{"formula": "reaction Ru(cyclo[CH2CHCHCHCHCH])(PhEt)* → Ru(PhEt)* + cyclo[CH2CHCHCHCHCH]* on Ru(0001)", "case": "PhEt: ethylbenzene", "xc": "optB88-vdW//rev-vdW-DF2", "remark": "this method puts whole depositions too far uphill", "ΔEr (each adsorbed species calculated separately) [eV]": -1.02}
{"formula": "amorphous SiO2 surface with an OH density of 4.1 nm⁻²", "case": "reaction O-H* + HfCp(NMe2)3 → O-Hf(C5H5)(NMe2)2* + HNMe2 (HfCp(NMe2)3 = (cyclopentadienyl)tris(dimethylamido)hafnium) at a full inhibitor layer of (dimethylamino)trimethylsilane (bound by SiMe3(NMe2) + H* → SiC3H9* + C2H7N; 2.8 per nm²), 1.45 nm² cell", "xc": "HSE06-D3(BJ)//r2SCAN+rVV10", "remark": "not checked against measurements; a spectator ligand has slipped on or left its metal; one patch of a glass that a learned potential made; the slab has a lower form", "reaction energy to the adsorbed products, relative to the separated reactants [eV]": 1.21}
{"formula": "MoOF4* + Si(CH3)3* → MoOF3* + SiF(CH3)3* on Mo(110)", "xc": "r2SCAN+rVV10//rev-vdW-DF2", "remark": "this method puts whole depositions too far uphill", "ΔEr (each adsorbed species calculated separately) [eV]": 0.12}
{"formula": "amorphous Si3N4 film surface with NH2 and NH site densities of 4.3 and 4.3 nm⁻², respectively", "case": "reaction N-H* + Ru(EtCp)2 → N-Ru(EtCp)* + EtCpH (Ru(EtCp)2 = bis(ethylcyclopentadienyl)ruthenium) at a full inhibitor layer of acetic acid (bound by AcOH + NH2* → C2H3O2* + NH3; 4.3 per nm²), less one molecule per cell,, 1.16 nm² cell", "xc": "r2SCAN+rVV10", "remark": "not checked against measurements; its edge-sharing tetrahedra may be unusually reactive; one patch of a glass that a learned potential made; the slab has a lower form", "reaction energy to the adsorbed products, relative to the separated reactants [eV]": 1.27}
{"formula": "bare W(110)", "case": "reaction Ta(NtBu)(NMe2)3 → Ta(NMe2)3* + NtBu* (Ta(NtBu)(NMe2)3 = (tert-butylimido)tris(dimethylamido)tantalum), 1.13 nm² cell", "xc": "optB88-vdW//r2SCAN+rVV10", "remark": "not checked against measurements", "annealed-surface reaction energy, separated reactants to adsorbed products [eV]": -4.88}
{"formula": "elementary step SiBr3Cl* + * → SiBr3* + Cl* on C54-TiSi2(111) with Si termination", "xc": "RPBE//rev-vdW-DF2", "remark": "not checked against measurements", "ΔEr (each adsorbed species calculated separately) [eV]": -0.41}
{"formula": "dissociation of adsorbed Ti(CH3)Cl into adsorbed Ti(CH3) and Cl on the N/Ti-terminated TiN(100) surface", "xc": "optB88-vdW//rev-vdW-DF2", "remark": "this method puts whole depositions too far uphill", "ΔEr (each adsorbed species calculated separately) [eV]": 1.54}
{"formula": "H atom transfer from adsorbed AlH2Cl to the Al-terminated Al3Ta(110) surface, leaving AlHCl*", "xc": "rev-vdW-DF2", "remark": "this method puts whole depositions too far uphill", "ΔEr (each adsorbed species calculated separately) [eV]": 0.70}
{"formula": "amorphous Si2N2O with 1.7 NH2, 3.4 OH and 3.4 NH per nm²", "case": "reaction NH2* + H2O2 → OOH* + NH3 (surface group's replacement), 1.18 nm² cell", "xc": "r2SCAN+rVV10", "remark": "not checked against measurements; its edge-sharing tetrahedra may be unusually reactive; one patch of a glass that a learned potential made", "reaction energy ΔE, separated reactants → separated products [eV]": -0.48, "reaction energy from separated reactants to adsorbed products, before desorption [eV]": -0.91, "product desorption energy [eV]": 0.43}
{"formula": "reaction Al(EtCp)(CH3)* → Al(CH3)* + (EtCp)* on Al-terminated RuAl(100)", "xc": "optB88-vdW//rev-vdW-DF2", "remark": "this method puts whole depositions too far uphill", "ΔEr (each adsorbed species calculated separately) [eV]": 0.37}
{"formula": "the reaction Rh(CH3)(PF3)2* + H* → Rh(PF3)2* + CH4* on Rh(211)", "xc": "rev-vdW-DF2", "remark": "this method puts whole depositions too far uphill", "ΔEr (each adsorbed species calculated separately) [eV]": -0.44}